First-principles data

According to r²SCAN+rVV10, GaEt3 adsorbed on bare In0.5Ga0.5As(110) (coverage 0.69 per nm², intact) (remark: the alloy is an ordered stand-in) has a deformation energy of the surface of 0.21 eV, a deformation energy of the adsorbate of 0.51 eV, an interaction energy of the deformed adsorbate and surface of -2.07 eV and a nonlocal dispersion term of the adsorption energy of -0.55 eV. At the r²SCAN+rVV10 level, TaCl5 adsorbed on a free monolayer of WS2 (coverage 0.72 per nm², intact) shows a deformation energy of the surface of 0.00 eV, a deformation energy of the adsorbate of 0.00 eV, an interaction energy of the deformed adsorbate and surface of -0.45 eV, a nonlocal dispersion term of the adsorption energy of -0.36 eV, a zero-point energy change on adsorption of 0.01 eV and a highest harmonic wavenumber of the adsorbate of 409 cm-1. At the r²SCAN+rVV10 level, trimethyl indium adsorbed on the bare (110) facet of GaP (coverage 0.80 × 10¹⁴ cm⁻², molecular state) (remark: partly dissociated, with a bond stretched by over 18%; at best metastable, as a reacted form is lower in r2SCAN+rVV10) shows a deformation energy of the surface of 0.70 eV, a deformation energy of the adsorbate of 2.53 eV, an interaction energy of the deformed adsorbate and surface of -4.86 eV and a nonlocal dispersion term of the adsorption energy of -0.38 eV. According to r²SCAN+rVV10, Zr(NEtMe)4 adsorbed on bare Pd(111) (coverage 0.61 × 10¹⁴ cm⁻², molecular state) has a deformation energy of the surface of 0.37 eV, a deformation energy of the adsorbate of 1.32 eV, an interaction energy of the deformed adsorbate and surface of -5.53 eV and a nonlocal dispersion term of the adsorption energy of -1.60 eV. According to r²SCAN+rVV10, EtSH adsorbed on fluorinated monoclinic ZrO2(001), with 7.5 bridging F per nm² (coverage 0.93 × 10¹⁴ cm⁻², molecular state) has a deformation energy of the surface of 0.19 eV, a deformation energy of the adsorbate of 0.02 eV, an interaction energy of the deformed adsorbate and surface of -1.34 eV and a nonlocal dispersion term of the adsorption energy of -0.31 eV. At the r²SCAN+rVV10 level, SiH2Cl2 adsorbed on GaAs(100)-(2×2), ending in As-S pairs (coverage 0.78 per nm², intact) shows a deformation energy of the surface of 0.00 eV, a deformation energy of the adsorbate of 0.01 eV, an interaction energy of the deformed adsorbate and surface of -0.54 eV, a nonlocal dispersion term of the adsorption energy of -0.30 eV, a zero-point energy change on adsorption of 0.02 eV and a highest harmonic wavenumber of the adsorbate of 2296 cm-1. At the r²SCAN+rVV10 level, Zr(NEtMe)4 adsorbed on fluorinated bixbyite In2O3(111), with 3.4 bridging F per nm² (coverage 0.56 × 10¹⁴ cm⁻², molecular state) (remark: a bond of the surface opens) shows a deformation energy of the surface of 0.97 eV, a deformation energy of the adsorbate of 1.41 eV, an interaction energy of the deformed adsorbate and surface of -5.26 eV and a nonlocal dispersion term of the adsorption energy of -1.20 eV. At the r²SCAN+rVV10 level, RuCp2 adsorbed on α-quartz SiO2(0001) with 9.7 F per nm² (coverage 0.70 × 10¹⁴ cm⁻², molecular state) shows a deformation energy of the surface of 0.01 eV, a deformation energy of the adsorbate of 0.01 eV, an interaction energy of the deformed adsorbate and surface of -0.40 eV and a nonlocal dispersion term of the adsorption energy of -0.33 eV. According to r²SCAN+rVV10, BCl3 adsorbed on GaN(10-10), with one NH2 on each top Ga and one H on each top N (coverage 1.01 per nm², intact) has a deformation energy of the surface of 0.57 eV, a deformation energy of the adsorbate of 1.64 eV, an interaction energy of the deformed adsorbate and surface of -4.18 eV, a nonlocal dispersion term of the adsorption energy of -0.39 eV, a zero-point energy change on adsorption of 0.03 eV and a highest harmonic wavenumber of the adsorbate of 965 cm-1. At the r²SCAN+rVV10 level, NH2 adsorbed on AlN(10-10), with one NH2 on each top Al and one H on each top N (coverage 1.08 × 10¹⁴ cm⁻², molecular state) shows a deformation energy of the surface of 0.09 eV, a deformation energy of the adsorbate of 0.00 eV, an interaction energy of the deformed adsorbate and surface of -0.47 eV, a nonlocal dispersion term of the adsorption energy of -0.11 eV, a zero-point energy change on adsorption of 0.09 eV and a highest harmonic wavenumber of the adsorbate of 3472 cm-1. According to r²SCAN+rVV10, SiMe2(NMe2)2 adsorbed on bare InP(110) (coverage 0.68 per nm², intact) has a deformation energy of the surface of 0.26 eV, a deformation energy of the adsorbate of 0.30 eV, an interaction energy of the deformed adsorbate and surface of -1.78 eV and a nonlocal dispersion term of the adsorption energy of -0.53 eV. At the r²SCAN+rVV10 level, NH2 adsorbed on bare tetragonal SrTiO3(001), TiO2-ended (coverage 0.83 per nm², intact) (remark: the real surface's reconstruction is left out) shows a deformation energy of the surface of 0.21 eV, a deformation energy of the adsorbate of 0.04 eV, an interaction energy of the deformed adsorbate and surface of -1.45 eV, a nonlocal dispersion term of the adsorption energy of -0.12 eV, a zero-point energy change on adsorption of 0.15 eV and a highest harmonic wavenumber of the adsorbate of 3585 cm-1.